Calculated properties

r²SCAN with HSE06 band edges gives a VNi3/c-BN(110) Schottky contact (remark: this method failed its lab check) an electron barrier of 3.02 eV and a hole barrier of 2.76 eV.